First-principles data

[revTPSS] Al2Zr2TeSe in P4mm, +2% biaxial strain in the (110) plane: electronic density of states near the Fermi level (within about 0.2 eV) = 0.675 states/eV per atom, ΔE vs. the undeformed cell = 5.619 meV per atom, mean biaxial stress (tension positive) = 2.090 GPa
[PET-OMAD-S (machine-learned potential)] rhombohedral Sn5S2Te3 in R-3m: incompressibility = 50 GPa
[HSE06] rhombohedral HfSeI2 in R3m: crystallographic density Dx = 5.656 g/cm³, mean nearest-neighbour distance = 2.737 Å, unit-cell edge length a = 5.136 Å, c-axis lattice parameter = 19.71 Å, average I-site bond length (6 nearest neighbors) = 3.321 Å
[HSE06] tetragonal LaGa3 in I4/mmm: electronic density of states near the Fermi level (within about 0.4 eV) = 0.455 states/eV per atom